Simulation summary

compound & case & method & remark & Gibbs energy of the seventh transition state relative to the separated reactants (Si-N breaks, 25 °C) [kJ/mol] & Gibbs energy of the product complex relative to the separated reactants (25 °C) [kJ/mol] \\
\hline
Si(NH2)2(OH)-NHSiH3 + HF reaction in water (Si–N bond breaking, silicon nitride cluster model) & 6 further explicit waters, etchant at 1 mol/L, associative path & ωB97M-V/SMD//B3LYP-D4 & this method missed its lab check & -27.0 & -68.5 \\